Calculated properties

Calculations on ScTiB4 [Immm] with r²SCAN yield a mean Bader charge (Sc) of 1.57 e, a mean Bader charge (Ti) of 1.54 e and a mean Bader charge (B) of -0.78 e.
With r2SCAN+U, we obtain for La3YFe4O12 [#6] a mean Bader charge (La) of 2.15 e, a mean Bader charge (Y) of 2.25 e, a mean Bader charge (Fe) of 1.88 e and a mean Bader charge (O) of -1.35 e.
Calculations on BaCo2Ga3 [#63] with r²SCAN yield a mean Bader charge (Ba) of 1.11 e, a mean Bader charge (Co) of -0.27 e and a mean Bader charge (Ga) of -0.19 e.
With r²SCAN, we obtain for Gd2Mg3Ni2 [Cmmm] a mean Bader charge (Gd) of 1.24 e, a mean Bader charge (Mg) of 0.16 e and a mean Bader charge (Ni) of -1.49 e.
Calculations on YMg2Al6 [P6/mmm] with r²SCAN yield a mean Bader charge (Y) of 1.29 e, a mean Bader charge (Mg) of 1.55 e and a mean Bader charge (Al) of -0.73 e.
With r2SCAN+rVV10, we obtain for Ba2GaBiAs [#11] a mean Bader charge (Ba) of 1.28 e, a mean Bader charge (Ga) of -0.13 e, a mean Bader charge (Bi) of -0.99 e and a mean Bader charge (As) of -1.44 e.
Calculations on Ce2NpO6 [#164] with r2SCAN+U yield a mean Bader charge (Ce) of 2.42 e, a mean Bader charge (Np) of 2.58 e and a mean Bader charge (O) of -1.24 e.
With r²SCAN, we obtain for Au4In3Ga4 [#71] a mean Bader charge (Au) of -0.95 e, a mean Bader charge (In) of 0.63 e and a mean Bader charge (Ga) of 0.48 e.
Calculations on BaNi4As3 [#123] with r²SCAN yield a mean Bader charge (Ba) of 1.31 e, a mean Bader charge (Ni) of 0.11 e and a mean Bader charge (As) of -0.58 e.
With r²SCAN, we obtain for MnNi9Cu2 [P4/mmm] a mean Bader charge (Mn) of 0.70 e, a mean Bader charge (Ni) of -0.09 e and a mean Bader charge (Cu) of 0.04 e.
Calculations on Ca2Sc3Pt4 [#14] with r²SCAN yield a mean Bader charge (Ca) of 1.39 e, a mean Bader charge (Sc) of 1.61 e and a mean Bader charge (Pt) of -1.90 e.
Calculations on SrRh6Ge3Si [#187] with r²SCAN yield a mean Bader charge (Sr) of 1.36 e, a mean Bader charge (Rh) of -0.48 e, a mean Bader charge (Ge) of 0.20 e and a mean Bader charge (Si) of 0.93 e.
With r²SCAN, we obtain for AgIrS2 [P63/mmc] a mean Bader charge (Ag) of 0.30 e, a mean Bader charge (Ir) of 0.62 e and a mean Bader charge (S) of -0.46 e.
With r²SCAN, we obtain for Fe2Rh [#123] a mean Bader charge (Fe) of 0.35 e and a mean Bader charge (Rh) of -0.69 e.
Calculations on CrSn2F6 [#2] with r2SCAN+U+rVV10 yield a mean Bader charge (Cr) of 1.55 e, a mean Bader charge (Sn) of 1.63 e and a mean Bader charge (F) of -0.80 e.
With r²SCAN, we obtain for Y3Ni3Ga [#63] a mean Bader charge (Y) of 1.49 e, a mean Bader charge (Ni) of -1.25 e and a mean Bader charge (Ga) of -0.71 e.
With r²SCAN, we obtain for L12 ScIr3 [Pm-3m] a mean Bader charge (Sc) of 1.64 e and a mean Bader charge (Ir) of -0.55 e.
With r2SCAN+rVV10, we obtain for RbGeH2 [#5] a mean Bader charge (Rb) of 0.81 e, a mean Bader charge (Ge) of 0.10 e and a mean Bader charge (H) of -0.45 e.
With r2SCAN+U, we obtain for Fe3O4 (iron(II,III) oxide) [#74] a mean Bader charge (Fe) of 1.74 e and a mean Bader charge (O) of -1.30 e.
With r2SCAN+rVV10, we obtain for Fr2LiLaI6 [#225] a mean Bader charge (Fr) of 0.86 e, a mean Bader charge (Li) of 0.91 e, a mean Bader charge (La) of 1.86 e and a mean Bader charge (I) of -0.75 e.
Calculations on Ba2CuWO6 [I4/mmm] with r²SCAN yield a mean Bader charge (Ba) of 1.61 e, a mean Bader charge (Cu) of 1.25 e, a mean Bader charge (W) of 3.07 e and a mean Bader charge (O) of -1.26 e.
Calculations on K2USnO6 [#225] with r²SCAN yield a mean Bader charge (K) of 0.85 e, a mean Bader charge (U) of 3.00 e, a mean Bader charge (Sn) of 2.59 e and a mean Bader charge (O) of -1.21 e.
Calculations on Rh5Pt4Ga4 [#87] with r²SCAN yield a mean Bader charge (Rh) of -0.24 e, a mean Bader charge (Pt) of -0.50 e and a mean Bader charge (Ga) of 0.81 e.
With r2SCAN+rVV10, we obtain for Sr2ZnP [#38] a mean Bader charge (Sr) of 1.32 e, a mean Bader charge (Zn) of -0.89 e and a mean Bader charge (P) of -1.75 e.
With r2SCAN+rVV10, we obtain for C6H14ClEuN10O7 [P-1] a mean Bader charge (Eu) of 2.24 e, a mean Bader charge (C) of 1.25 e, a mean Bader charge (O) of -1.27 e, a mean Bader charge (N) of -0.62 e, a mean Bader charge (H) of 0.44 e and a mean Bader charge (Cl) of -0.75 e.
With r²SCAN, we obtain for Cs(NH3)NH2 [#62] a mean Bader charge (Cs) of 0.85 e, a mean Bader charge (N) of -1.27 e and a mean Bader charge (H) of 0.34 e.
With r2SCAN+rVV10, we obtain for SrZnSbI [#166] a mean Bader charge (Sr) of 1.47 e, a mean Bader charge (Zn) of 0.38 e, a mean Bader charge (Sb) of -1.09 e and a mean Bader charge (I) of -0.76 e.
Calculations on LiCuUTe3 [#11] with r2SCAN+rVV10 yield a mean Bader charge (Li) of 0.89 e, a mean Bader charge (Cu) of 0.11 e, a mean Bader charge (U) of 1.71 e and a mean Bader charge (Te) of -0.90 e.
Calculations on Al2P2Se6 [#146] with r2SCAN+rVV10 yield a mean Bader charge (Al) of 2.20 e, a mean Bader charge (P) of 0.39 e and a mean Bader charge (Se) of -0.86 e.
Calculations on C22H26CdCl2N6O12 [#2] with r2SCAN+rVV10 yield a mean Bader charge (N) of -1.31 e, a mean Bader charge (H) of 0.26 e, a mean Bader charge (Cd) of 1.39 e, a mean Bader charge (C) of 0.29 e, a mean Bader charge (O) of -1.12 e and a mean Bader charge (Cl) of 3.32 e.
Calculations on YTa3N6 [#11] with r²SCAN yield a mean Bader charge (Y) of 2.06 e, a mean Bader charge (Ta) of 2.65 e and a mean Bader charge (N) of -1.67 e.
Calculations on Ca2NiAl4Sn2 [#139] with r²SCAN yield a mean Bader charge (Ca) of 1.31 e, a mean Bader charge (Ni) of -3.19 e, a mean Bader charge (Al) of 1.15 e and a mean Bader charge (Sn) of -2.01 e.